First-principles data

Zn₂SnO₄ (P₄₁₂₂) with a 3.12% Mo fraction on the Zn sublattice (7.7×10²⁰ cm⁻³) (periodically repeated neutral dopants, site with 6 O neighbors, r2SCAN lattice constants of the pristine host, no SOC) was studied in TASK on r²SCAN geometries (remark: not checked against measurements), where its Mo d-band center (minority spin, in the conduction band) relative to the valence band maximum equals 5.38 eV, its bottom of the minority-spin molybdenum d level in the conduction band above the valence band edge equals 4.97 eV, its maximum energy of the minority-spin Mo d level within the conduction band above the VBM equals 5.78 eV, its occupancy of the minority-spin Mo d level in the conduction band equals 0.0 % and its fraction of the minority-spin Mo d conduction-band state localized on Mo equals 57 %.